Within r2SCAN-D4//ωB97X-D3(BJ), the gas-phase dissociation ZrCl2(OH)2 → ZrCl(OH)2 + Cl (remark: not checked against measurements) is found to have a bond dissociation energy D_0 of 5.07 eV.
Within scalar-relativistic MP2, the S + Cu system (two neutral atoms in free space) (lowest state identified, atoms colliding head-on, vs. initial relative kinetic energy) (remark: not checked against measurements; less sure, as one determinant describes the pair poorly) is found to have a distance of closest approach at 3000 eV of 0.3219 angstrom.
Within rev-vdW-DF2, Al(C2H5)2 adsorbed on Al-terminated θ-CuAl2(001) is found to have an adsorbate net charge from Bader charge analysis of 0.04 e, a change in work function due to adsorption of one adsorbate per 1.46 nm² of -0.19 eV and a largest harmonic frequency of the adsorbed species of 2993 cm^-1.
Within transition-state theory on r2SCAN+rVV10, the reaction Si-O + H2O → Si-OH + H-O of one molecule with one Si-O bond in amorphous ZrSiO4 network (single reaction site chosen for low E_product, 1.62 Å bond, first shell of attacked Si: 4 O, of leaving O: 1 Si and 2 Zr, θ at O = 90° and 171° relative to the bond) (remark: not checked against measurements; a learned potential made the glass; other bonds change too; may be several orders of magnitude too high; the search is unsure in glasses with a metal; the attacked bond doesn't fully break; a higher saddle may lie on the way; no tunnelling or back reaction) is found to have a log₁₀ of the pseudo-first-order rate constant per bond in s⁻¹, in equilibrium with gas at 1 bar and 25 °C of -2.2.
Within LAK on r2SCAN geometries, a Ga atom (bonded to 4 O; 2.85 Å from the defect) at an O vacancy holding two H (charge 0; as two H on metals; the missing O was bonded to 4 Ga; nearest metals Ga at 1.8 Å, Ga at 2.1 Å, Ga at 2.2 Å, Ga at 2.3 Å and Ga at 3.2 Å) in amorphous form of Ga2O3 (remark: such values missed their lab check; a learned potential made the glass) is found to have a C_Q (e²qQ/h) of ⁷¹Ga of -20.6 MHz.
Within PBEsol ΔSCF on r2SCAN+rVV10 geometries, an Al atom (bonded to 3 C, and to O of the surface) of intact adsorbed AlMe3 on OH-terminated α-cristobalite SiO2(101) bearing 4.9 single Si–OH groups per square nanometer (coverage 0.61 × 10¹⁴ cm⁻²) (remark: not checked against measurements) is found to have a core-level shift (CLS) of Al 2p3/2 relative to aluminum coordinated to 3 C in the free AlMe3 molecule of -1.37 eV.
Within ωB97M-V//r2SCAN+rVV10, the reaction Hf* + 4 F* + 2 CH4(g) → Hf vacancy + HfF2(CH3)2(g) + 2 HF(g) at a top Hf atom (originally bonded to 5 F and 1 O) on amorphous HfO2 with 6.7 F/nm² (periodic surface cell, 1.19 nm² in area) (remark: r2SCAN+rVV10 missed its lab check on which materials etch; one patch of a glass that a learned potential made; the surface is metastable, as it has a lower form) is found to have an overall reaction energy per removed atom of 9.05 eV.
Within transition-state theory on rev-vdW-DF2//r2SCAN+rVV10, tricarbonyl(1,3-cyclohexadiene)ruthenium adsorbed on hydroxylated monoclinic ZrO2(-111) facet bearing 4.5 bridging OH groups per square nanometer (A = 1.33 nm², P = 10 Pa) (remark: not checked against measurements) is found to have a common logarithm of the fraction of sites occupied by the intact molecule at equilibrium at 250 °C, disregarding reactions of -8.8.